Calculated properties

1. AlPt4Sc2Si(010) (Amm2), 5.3-Å-thick slab: DFT-r2SCAN work function 4.1 eV
2. Hf3Si, (100) film, about 11 Å thick, with Ti for the outermost Hf: DFT-PBEsol work function 3.9 eV
3. AlNiPt2Co2(110) (P4mm), 5.7-Å-thick slab: HSE03 work function 4.7 eV
4. Ta3CSe3, two-dimensional (2D) nanosheet: BEEF-vdW work function 4.9 eV
5. AuMgBa(101) (P4/nmm), 11.9-Å-thick slab: r2SCAN+SOC work function 3.4 eV
6. Ni6Fe(10-11) (R-3), 12.3-Å-thick slab: GAM work function 4.3 eV
7. PdZrAs2 (P4/nmm), (100) surface, 13.5 Å film: DFT-HSE06 work function 4.6 eV
8. Bi2GaIn6(100) (C2/m), 9.2-Å-thick slab: DFT-r2SCAN work function 4.1 eV
9. La3RhAu (Cmcm), (100) surface, 8.2 Å film: DFT-r2SCAN work function 2.8 eV
10. AuMgSr2(110) (P4/mmm), 16.1-Å-thick slab: TASK work function 1.9 eV
11. PtAcI, neutral Ac vacancy defect in a sheet, 24-atom host supercell: DFT-r2SCAN (remark: doubtful) work function 4.8 eV
12. NiTiGe2(101) (P4/nmm), 10.1-Å-thick slab: DFT-r2SCAN work function 4.8 eV
13. Y2ScRh3, (010) film, about 14 Å thick ({110} on the underlying cubic axes), with Pt for the outermost Rh: DFT-r2SCAN work function 3.3 eV
14. MnSe(11-20) (P6_3/mmc), 5.6-Å-thick slab: DFT-PBEsol (remark: not the ground state) work function 4.6 eV
15. Nb2Se, (100) film, about 14 Å thick: DFT-PBEsol work function 4.0 eV
16. Ag2MgCa3(101) (P4/mmm), 10.4-Å-thick slab: GAM work function 3.2 eV
17. ZnRhMg(001) (I4/mmm), 6.8-Å-thick slab: DFT-r2SCAN work function 3.9 eV
18. RhCaSi(101) (P4/nmm), 14.0-Å-thick slab: DFT-r2SCAN work function 4.2 eV
19. HfZr2N (R-3m), (11-20) surface, 6.4 Å film: DFT-HSE06 work function 3.1 eV
20. La4GeP2 (Cmcm), (110) surface, 8.1 Å film: DFT-r2SCAN work function 2.3 eV
21. WHf3C4(010) (C2/m), 4.8-Å-thick slab: DFT-PBEsol work function 3.8 eV
22. Al4CuRu, (100) slab, approximately 12 Å thick, with Ni on the outermost Al sites: DFT-PBEsol work function 4.8 eV
23. WIr2Ga, (110) film, about 10 Å thick: DFT-HSE06 work function 4.7 eV
24. BiPdCa(100) (Pnma), 14.8-Å-thick slab: BEEF-vdW work function 4.1 eV
25. Al4Zn4Mg5(101) (I4/m), 7.6-Å-thick slab: DFT-r2SCAN work function 3.9 eV
26. CoGa2 (I4/mmm), (100) surface, 5.9 Å film: WC work function 4.4 eV
27. Al4Ti2Hf(101) (I4/mmm), 16.6-Å-thick slab: r2SCAN+SOC work function 4.5 eV
28. HfSeTe (P2_1/m), two-dimensional (2D) nanosheet, layer count 1: rev-vdW-DF2 work function 5.0 eV
29. Cr2CoSe4(110) (C2/m), 3.4-Å-thick slab: DFT-r2SCAN work function 5.0 eV
30. Ru2TiSi(110) (Fm-3m), 6.3-Å-thick slab: DFT-PBEsol work function 4.5 eV
31. CuAg3(11-20) (R-3m), 7.0-Å-thick slab: vdW-DF-cx work function 4.1 eV
32. InAu4Pd(100) (C2/m), 8.7-Å-thick slab: DFT (LDA) work function 5.1 eV